At the ωB97M-V//ωB97X-D3(BJ) level, gaseous ReO3(OMe) (name: methoxotrioxorhenium) shows a change in cation energy upon geometry optimization from the neutral structure of -0.51 eV and an anion relaxation energy (E_relaxed − E_neutral geometry) of -0.64 eV. According to transition-state theory on rev-vdW-DF2//r2SCAN+rVV10, the reaction O-[C3H9Si]* + HfCp2Cl2 → O-Hf(C5H5)2Cl* + [C3H9Si]Cl (HfCp2Cl2 = dichlorobis(cyclopentadienyl)hafnium) at a full inhibitor layer of (dimethylamino)trimethylsilane (bound by SiMe3(NMe2) + H* → SiC3H9* + C2H7N; 2.8 per nm²), less one molecule per cell, on amorphous SiO2 with 4.1 OH per nm² (1.45 nm² cell, gas at 10 Pa) (remark: not checked against measurements; a higher saddle may lie on the way; one patch of a glass that a learned potential made; the slab has a lower form; with estimated vibrations) has a log10 k_fwd (k_fwd in s⁻¹, adsorbed reactant) at 250 °C of -18.1. At the HISS level, interstitial O near the interface of amorphous HfO2 on amorphous InGaZn4O7 (7.1 Å into the amorphous InGaZn4O7 from interface 1, bonded to 1 In + 1 O + 1 Zn at charge 0, bonded to 1 Ga + 1 In + 1 Zn at charge -2, Fermi level at the VBM of amorphous InGaZn4O7, against O2 molecules) (remark: one site in one model; the defect moves or rebonds away from this site; not checked against measurements) shows a defect formation energy in charge state -1 of 3.34 eV. According to scalar-relativistic PBE0, a single gas-phase pair of neutral Rh and Cd atoms (energies in the center-of-mass system, collision at zero impact parameter, lowest state found) (remark: not checked against measurements) has a closest-approach distance at 1000 eV of 0.702 Å and a closest-approach distance at 3000 eV of 0.505 Å. According to PBEsol + Boltzmann transport with a constant mean free path, cubic intermetallic Pt3In7 in Im-3m, #229 (structure optimized with r2SCAN) (remark: the same calculation in r2SCAN missed its lab check; the mean Hall coefficient's sign depends on the scattering that is assumed) has a weak-field ordinary Hall coefficient at 295 K of 2.72 ×10⁻¹⁰ m³/C. According to transition-state theory on RPBE//r2SCAN+rVV10, the etch step (*Ge)2(*SiCl)GeCl + HCl(g) → (*Ge)2GeCl2 + *SiHCl (HCl breaking the Ge-Si dimer bond) on Si0.5Ge0.5(100)-(2×1), with one Cl on each dimer atom (at the Ge that starts bonded to Cl at 2.16, Ge at 2.44, Ge at 2.45 and Si at 2.47 Å, whose 2.47 Å bond breaks, 1.22 nm² cell) (remark: r2SCAN+rVV10 missed its lab check on barriers; one random arrangement of the alloy) has a log10(r/s⁻¹) for barrier crossing per vacant site from the gas at 1 Torr and 25 °C of -34.5, a log10(r/s⁻¹) for barrier crossing per vacant site from the gas at 1 Torr and 250 °C of -18.5 and a log10(r/s⁻¹) for barrier crossing per vacant site from the gas at 1 Torr and 600 °C of -9.9. According to HSE06 on r2SCAN geometries, a Ga atom (bonded to 5 O; 3.57 Å from the defect) at interstitial H (charge -1; as H on metal; nearest metals Zn at 1.9 Å, In at 1.9 Å, Ga at 2.6 Å, In at 2.8 Å and Zn at 2.8 Å) in a-InGaZnO (In:Ga:Zn = 1:3:2) (remark: such values missed their lab check; a learned potential made the glass; usually not the lowest form at this charge; includes a lasting rearrangement of the glass; the sign means little, as η is near 1) has a C_Q(⁷¹Ga) of -15.3 MHz. At the r2SCAN+rVV10 level, an M-phase (P21/c) ZrO2 (001) film with 6 layers of metal ions and vacuum on both sides (with 2 adsorbed NH3 per face in a 27 Å² surface unit cell) (remark: not checked against measurements; sensitive to the arrangement of H; the k-mesh can miss a band edge) shows an ionization energy averaged over both surfaces of 4.46 eV. According to ωB97X-D3(BJ), gaseous RhCp(CO)(CNMe) (name: carbonyl(cyclopentadienyl)(methyl isocyanide)rhodium) has a vibrational zero-point energy of 3.844 eV. According to HSE06-D3(BJ)//r2SCAN+rVV10, the reaction As (adatom) + Si (top layer) → As (top layer) + Si (adatom) (an adatom's exchange into the top layer) on biaxially strained (−3.0%) clean Si(001)-(2×1) (2.22 nm² surface cell) (remark: not checked against measurements; a bare dimer is flat rather than buckled in some state) has a ΔrE of 0.20 eV. According to r2SCAN+rVV10, an unsupported (001) slab of rutile TiO2 (space group P42/mnm) containing 10 cation layers (-2% equibiaxial strain, adsorbate-free) (remark: not checked against measurements) has a cation layer 7–8 spacing (numbering from the higher-E_vac side) of 1.076 Å, a cation layer 8–9 spacing (numbering from the higher-E_vac side) of 2.086 Å and a cation layer 9–10 spacing (numbering from the higher-E_vac side) of 0.825 Å. At the B2GP-PLYP-D3(BJ)//ωB97X-D3(BJ) level, the gas-phase dissociation IrI → Ir + I (remark: not checked against measurements; includes a large, rough spin-orbit shift) shows a bond strength (BDE, 0 K) of 2.61 eV. According to r2SCAN, wurtzite Al0.67Sc0.33N with Mg on 4.17% of the cation sites and Si on 4.17% of the cation sites (stress-free, one quasi-random Al28Sc16Si2Mg2N48 cell) has an ε⊥^S (static, E ⊥ c) of 9.53 and a κ33 (static, fixed strain) of 12.83. According to r2SCAN+rVV10, the reaction Mg(CH3)* + F* + CH4(g) → Mg(CH3)2* + HF(g) at a top Mg atom (originally bonded to 5 F) on MgF2(110) slab (1.58 nm² surface cell) (remark: not checked against measurements; a state may be metastable) has a reaction energy of the ligand uptake step of 3.64 eV. At the HSE06 (partly with r2SCAN force constants) + T-matrix and Boltzmann transport level, a Cd atom occupying a Si lattice site in zinc-blende carborundum (charge state +1, 3 unpaired electrons, free-carrier scattering neglected, defect concentration 1 × 10²⁰ cm⁻³) (remark: the same calculation in r2SCAN missed its lab check on dopants that give free carriers; leaves out scattering by the defect's spin or reorientation; may not be converged in the phonon mesh; from a small supercell, whose images affect the defect strongly) shows a lattice thermal conductivity κL at 300 K in the mass-only approximation for defect scattering of 220 W/(m K). According to r2SCAN+rVV10, Ir_4/graphene (adsorbed without reacting with the surface) (remark: this method missed its lab check) has an energy of the heaped or upright form less the flat-lying form of -1.04 eV. At the r2SCAN level, an O atom (bonded to 2 In, 1 Ga and 1 Zn; 3.58 Å from the defect) at interstitial H (charge +1; as a hydroxyl; nearest metals In at 2.6 Å, In at 2.8 Å, In at 2.8 Å, In at 3.0 Å and Ga at 3.1 Å) in a-InGaZnO (In:Ga:Zn = 2:1:1) (remark: not checked against measurements; a learned potential made the glass; without the cell's charged background, about 0.2 eV higher per unit of positive charge; with the core hole its sign may differ) shows an initial-state oxygen 1s core-electron binding energy minus its mean value in the film without defects of 0.41 eV and an O 1s binding energy shift in the initial-state approximation, relative to the same atom without the defect of 0.15 eV. According to HSE06, a C atom occupying an O lattice site in cubic yttrium(III) oxide in Ia-3, #206 (remark: a further charge may be stable) has a most positive stable charge state of 4 e and a lowest charge state that is stable of -2 e. According to BEEF-vdW on rescaled rev-vdW-DF2 geometries, O adsorbed on Al-terminated RuAl(100) (1.4 O/nm², most stable site) (remark: the same calculation in rev-vdW-DF2 missed its lab check on pure metals) has a formation energy of adsorbed O from H2O(g) with H2(g) as by-product (negative means exothermic) of -1.23 eV. At the ωB97M(2)//PBE0-D3(BJ) level, the gas-phase reaction PMe3 + HF → PMe2F + CH4 (remark: not checked against measurements; the barrier from the reactants' complex may be much higher) shows a ΔH‡ (298 K), one step, relative to separated reactants of 248.6 kJ mol⁻¹. At the DD-PBE0 on HSE06 geometries level, the C-vacancy pair (C_O–V_O) in β-gallia (charge +1, spin 1/2, on the O site with 3 Ga at a mean 1.91 Å and the O site with 4 Ga at a mean 2.01 Å, about Cs symmetry, nucleus: Ga with 4 O at 1.79 to 2.04 Å, part of the defect, 4.96 Å from the atom with the most spin) (remark: this charge is never the stable one; the isotropic part lacks core polarization) shows a ⁶⁹Ga isotropic hyperfine coupling of 0.09 MHz and a ⁶⁹Ga anisotropic hyperfine parameter b (A∥ = a + 2b) of 0.14 MHz. According to r2SCAN, an O atom (bonded to 3 Ga; 3.76 Å from the defect) at interstitial H (charge -1; as a hydroxyl; nearest metals Ga at 2.4 Å, Ga at 2.4 Å, In at 2.5 Å, In at 2.6 Å and Ga at 3.0 Å) in amorphous In-Ga oxide (In:Ga = 1:5) (remark: such values missed their lab check; a learned potential made the glass; metals trap two of the electrons, and in HSE06 such forms are almost never as stable as charge +1) has a ¹⁷O C_Q of 2.70 MHz and an asymmetry parameter of the nuclear quadrupole interaction of 0.72. At the HSE06 + Boltzmann transport with a constant mean free path level, Ta2AlC MAX phase in P63/mmc (r2SCAN structure) (remark: not checked against measurements) shows a transverse orbital magnetoresistance Δρ/ρ at Bλ = 100 T nm (averaged over three axes) of 0.72 %, a transverse orbital magnetoresistance Δρ/ρ at Bλ = 1000 T nm (averaged over three axes) of 30 %, a longitudinal orbital MR (three-axis average, field × mean free path = 100 T nm) of 0.41 % and a longitudinal orbital MR (three-axis average, field × mean free path = 1000 T nm) of 12 %. According to transition-state theory on PBEsol with r2SCAN+rVV10's prefactor, a single adsorbed W atom on W(110) surface-alloyed with Ge to 25% of the top layer (remark: not checked against measurements; the added element's arrangement is assumed; the prefactor is assumed, and may be tenfold off) has an adatom-surface atom exchange rate per path at 25 °C of 4.2e+08 s⁻¹, an adatom-surface atom exchange rate per path at 100 °C of 2.4e+09 s⁻¹, an adatom-surface atom exchange rate per path at 250 °C of 1.7e+10 s⁻¹ and an adatom-surface atom exchange rate per path at 400 °C of 5.1e+10 s⁻¹. According to ωB97M-V//ωB97X-D3(BJ), the gas-phase dissociative electron attachment e⁻ + SiMe3(NMe2) → SiMe3⁻ + NMe2 (remark: not checked against measurements) has a 0 K thermochemical limit for the reaction of 3.21 eV. At the ωB97M-V//PBE0-D3(BJ) level, the gas-phase reaction Cd(NH2)2 → Cd(NH2) + NH2 (remark: not checked against measurements) shows a bond dissociation enthalpy at 298 K of 295.3 kJ mol⁻¹, a Gibbs free energy of reaction at 298 K and 1 bar of 250 kJ mol⁻¹, a Gibbs free energy of reaction at 500 K and 1 bar of 219 kJ mol⁻¹ and a Gibbs free energy of reaction at 700 K and 1 bar of 188 kJ mol⁻¹. At the ωB97M-V//ωB97X-D3(BJ) level, the dissociation of GeH3Br⁻ into GeH3 and Br⁻ in the gas phase (remark: not checked against measurements) shows a dissociation energy (T = 0 K) of 0.60 eV. According to ωB97M-V//ωB97X-D3(BJ), the gas-phase dissociation SeI4⁻ (rearranged) → SeI3 + I⁻ (remark: not checked against measurements) has a dissociation energy (T = 0 K) of 1.51 eV. According to RPBE//rev-vdW-DF2, Ti(CH3CH(CH3)O)(CH3C(CH3)O) adsorbed on N/Ti-terminated TiN(100) (remark: the same calculation in rev-vdW-DF2 missed its lab check) has a formation energy taking Ti(s), CH4(g), H2O(g) and H2(g) as the reference states of 4.64 eV. At the HSE06 level, vacancy-compensated Er-doped HfO2 (monoclinic, P21/c) with 12.5% Er on cation sites and 3.12% vacancies on O sites (stress-free, Hf28Er4O62 SQS supercell, one configuration) shows a mean static relative permittivity at constant strain of 16.7, a lowest principal clamped static permittivity ε^S of 14.7, an intermediate principal value of the clamped static dielectric tensor of 17.0 and a largest eigenvalue of the static dielectric tensor at fixed strain of 18.5. According to scalar-relativistic r2SCAN, an isolated pair of neutral Te and Re atoms (lowest electronic state found, relative to the separate atoms) (remark: not checked against measurements; lacks spin-orbit coupling, which matters here) has a pair interaction energy at an interatomic distance of 1.1 Å of 198.8 eV, a pair interaction energy at an interatomic distance of 1.2 Å of 129.9 eV, a pair interaction energy at an interatomic distance of 1.3 Å of 85.57 eV, a pair interaction energy at an interatomic distance of 1.4 Å of 56.21 eV, a pair interaction energy at an interatomic distance of 1.5 Å of 36.28 eV and a pair interaction energy at an interatomic distance of 1.6 Å of 22.48 eV. According to HSE06, the O-H pair (O_N–H_i) in 2H-aluminium nitride (charge +1, spin 1/2, about Cs symmetry, nucleus: N with 4 Al at 1.89 to 1.91 Å and 1 H at 2.08 Å, 2.08 Å from the atom with the most spin, mean of 2 alike) (remark: this charge is never the stable one) has a spin-up minus spin-down p occupation in the atom's PAW sphere of 0.059 electrons.